Simulation summary

* Zr3TiCdAl2 (Pmmm): DFT-r2SCAN crystallographic density D_x 5.96 g/cm³, cohesive energy E_c 4.63 eV/atom, density of states at the Fermi level 0.58 per eV per atom
* KNi2Sb2 (I4/mmm): r2SCAN+rVV10 ΔE_f -0.2 eV/atom
* LiBa2B5O10 (P21/m): DD-r2SCANH with spin-orbit coupling calculated band-gap energy 8.6 eV
* BaCdAu2(CN)6 (P1): DFT-PBEsol ΔE_f 0.2 eV/atom
* Mg4Mn2SiO8 (I4/mmm): r2SCAN+U calculated band-gap energy 2.6 eV
* AlNbCl8 (Cmcm): r2SCAN+D4 average volume per atom 28 Å³/atom
* HfTi3Ge (I4/mmm): DFT-PBE net spin moment 0.0 μB per atom
* rubidium hexafluoroplatinate(IV) (P-3m1): DFT-r2SCAN ΔE_f -2.4 eV/atom